We ran SevenNet-0 (machine-learned potential) on a neutral O vacancy in Hf6O (R-3) (28-atom cell, O-rich) and found that its defect formation enthalpy ΔH_f is 5.68 eV.
When a sheet of LiH2N (C2/c) (2 layers) is calculated with DFT (LDA), the electron effective mass m* is 0.58 m0.
When CoNi5 (Cmmm) is calculated with SevenNet-0 (machine-learned potential), the lowest zone-center optical phonon frequency (negative if imaginary) is 178.8 cm⁻¹.
When Y4Ag2InGa(11-20) (R-3m) (12.8 Å film) is calculated with DFT-HSE06 (remark: doubtful: it includes the strain energy of another functional's geometry), the γ_surf is 1.09 J/m2.
When Cs2KRbIn4O4 (P1) is calculated with DFT (LDA), the harmonic average of the effective mass of holes over crystal directions is 0.997 m0 and the CsRbIn2O2–CsKIn2O2 mixing energy (Cm endmembers as reference) is 0.561 meV per atom.
We ran DFT-r2SCAN on a neutral Bi vacancy (site 1 of 2) in Bi3InTe6 (Cmc2_1) (40-atom cell) and found that its theoretical largest E_g near the Fermi energy is 0.667 eV and its theoretical electronic gap between occupied and empty levels is 0.000 eV.
We ran DFT-HSE06 on a Pt-on-Ni substitution in HfCoNiSi3 (R3m) (1 in 4) (remark: doubtful: the average over energy may be far from the value at the Fermi level itself, and can even change the other way) and found that its D(E) averaged from about 0.4 eV below to about 0.4 eV above E_F is 0.206 states/eV per atom.
We ran DFT-HSE06 on a Sb-on-Pb substitution in a sheet of PbFAt (1 in 8) and found that its theoretical largest E_g near the Fermi energy is 1.355 eV, its theoretical electronic gap between occupied and empty levels is 1.355 eV, its net μ_spin per cell is 1 μB and its largest atomic spin magnetic moment is 0.572 μB.
When a P-on-S substitution (site 1 of 4) in Ga5Al3Se4S4 (P3m1) (1 in 12) is calculated with HSE06+D3(BJ), the theoretical largest E_g near the Fermi energy is 0.789 eV, the theoretical electronic gap between occupied and empty levels is 0.098 eV and the largest atomic spin magnetic moment is 0.235 μB.
When the (10-11) surface of Ni2AuIn4 (R-3m) (3.6 Å film) is calculated with DFT-PBEsol, the γ_surf is 0.87 J/m2.
When neutral Tc on the Cl site in CoTcCl6 (P-31m) (24-atom cell) is calculated with MGGAC, the largest atomic spin magnetic moment is 2.708 μB.
When Cu2TlAlS4 (I-4) is calculated with DFT-r2SCAN, the bulk modulus B_0 is 74 GPa.
When NdH2O2Cl(010) (P2_1/m) (3.8 Å film) is calculated with DFT-PBEsol, the ionisation energy is 4.52 eV.
We ran DFT-r2SCAN on GeGaF5 (C2/c) and found that its electron effective mass m* is 1.41 m0.
When neutral Pt on the La site (next to 1 La, 12 Pt and 3 Zn) in La3Pt8Zn (Cm) (36-atom cell) is calculated with DFT-HSE06, the D(E) averaged from about 0.4 eV below to about 0.4 eV above E_F is 0.386 states/eV per atom.
When Ga7N3SbAs3 (R3) is calculated with PET-OMAD-S (machine-learned potential), the heat of formation is -0.19 eV atom⁻¹.
We ran DFT-PBEsol on Na substituting for Si in YSi2 (P6/mmm) (6.25% Na) (remark: doubtful) and found that its D(E) averaged from about 0.4 eV below to about 0.4 eV above E_F is 0.477 states/eV per atom.
We ran DFT-HSE06 on Mg2Mo3O8 (P6_3mc) (remark: doubtful: a label or description may not fit the structure that was computed) and found that its theoretical largest E_g near the Fermi energy is 1.914 eV and its theoretical electronic gap between occupied and empty levels is 1.914 eV.
When a neutral Cd interstitial in MgCd2Se3 (Cm) (24-atom cell, from the pure elements) is calculated with DFT-r2SCAN, the defect formation enthalpy ΔH_f is 2.82 eV.
We ran DFT-HSE06 on RbLuO2(11-20) (P6_3/mmc) (8.5 Å film) and found that its average nearest-neighbor distance is 2.302 angstrom, its film thickness measured between the outermost atomic centers is 8.551 angstrom and its shortest nearest-neighbor distance is 2.080 angstrom.
When the (110) surface of VIr2Zn (P4/mmm) (3.9 Å film) is calculated with DFT-PBEsol, the γ_surf is 2.76 J/m2.
When the (001) surface of B20 NiSi (P213) (6.7 Å film) is calculated with DFT-r2SCAN, the E_vac − E_F is 4.68 eV. As measured, NiSi (Pnma) has a work function of 4.84 eV.
When Hf2Ru(110) (P4/mmm) (9.1 Å film) is calculated with DFT (LDA), the E_vac − E_F is 3.93 eV.
We ran DFT-PBEsol on Fe2Pt2Ni3(100) (C2/m) (4.1 Å film) and found that its E_vac − E_F is 4.84 eV.